With r2SCAN+SOC, we obtain for tetragonal rutile VO2 a density of states within about 0.2 eV of the Fermi level of 0.442 states/eV per atom, a largest spin moment on one atom of 1.108 μB and a largest orbital moment on one atom, in size of 0.021 μB.
With r2SCAN+SOC, we obtain for A15 V3Pt (+1.5% uniaxial strain along [110]) a density of states within about 0.2 eV of the Fermi level of 1.312 states/eV per atom, an energy relative to the unstrained cell of 2.490 meV/atom and a uniaxial stress, positive in tension of 3.915 GPa.
Calculations on Mg4Pt2SnGe (space group P-6m2, hexagonal) with optB88-vdW yield a density of states within about 0.2 eV of the Fermi level of 0.208 states/eV per atom.
With HSE06, we obtain for Rh2CuAl (space group P4/mmm) a density of states within about 0.2 eV of the Fermi level of 0.599 states/eV per atom and a mean Fermi velocity of 4.339 10⁵ m/s.
Calculations on Sc4NiIr3 (space group I4/mmm, tetragonal) with vdW-DF yield a density of states within about 0.2 eV of the Fermi level of 0.433 states/eV per atom.
Calculations on Sc4TiN4 (space group I4/m) with HSE06 yield a density of states within about 0.2 eV of the Fermi level of 0.326 states/eV per atom.
Calculations on GeSeTe (space group C2/m, monoclinic) with N12 yield a density of states within about 0.2 eV of the Fermi level of 0.378 states/eV per atom.
With r2SCAN+D3(BJ), we obtain for In3AlNSb3 (space group Amm2, orthorhombic) (+3% shear strain between [010] and [001]) a density of states within about 0.2 eV of the Fermi level of 0.202 states/eV per atom, an energy relative to the unstrained cell of 1.905 meV/atom and a shear stress of 0.761 GPa.
Calculations on Al4Pt2GaGe (space group P-6m2) with BLYP yield a density of states within about 0.2 eV of the Fermi level of 0.269 states/eV per atom.
With PBEsol, we obtain for Al5SbAs4 (space group Immm, orthorhombic) a density of states within about 0.2 eV of the Fermi level of 0.376 states/eV per atom.
Calculations on Lu2TeS (space group R3m) (on the lattice of Sc2TeS) with PBEsol yield a density of states within about 0.2 eV of the Fermi level of 0.118 states/eV per atom.
With PBEsol, we obtain for orthorhombic TiPd martensite a density of states within about 0.2 eV of the Fermi level of 1.164 states/eV per atom and a mean Fermi velocity of 2.949 10⁵ m/s.
Calculations on La2Rh (space group R-3m, rhombohedral) (-0.8% biaxial strain in the (0001) plane) with rMGGAC yield a density of states within about 0.2 eV of the Fermi level of 1.016 states/eV per atom and a mean Fermi velocity of 3.449 10⁵ m/s.
Calculations on GeSi4C (space group Cm) with PBEsol yield a density of states within about 0.2 eV of the Fermi level of 0.082 states/eV per atom, a shear modulus (Hill average) of 72.60 GPa, a Young's modulus (Hill average) of 179.0 GPa, a Poisson's ratio (Hill average) of 0.233, a Vickers hardness (empirical estimate) of 10.96 GPa and a longitudinal speed of sound in a polycrystal of 7.974 km/s.
With BLYP, we obtain for SrPdIn (space group P-6m2) a density of states within about 0.2 eV of the Fermi level of 0.691 states/eV per atom and a mean Fermi velocity of 5.448 10⁵ m/s.
With WC, we obtain for Ti5Nb3 (space group P4/mmm, tetragonal) a density of states within about 0.2 eV of the Fermi level of 1.803 states/eV per atom.